First-principles data

r2SCAN+SOC gives ZrTi5NbBi [Amm2] (remark: doubtful: the cell and its end members may not have kept one structure) a mixing energy relative to Ti6NbBi and Zr6NbBi in the Amm2 structure of 6.075 meV/atom.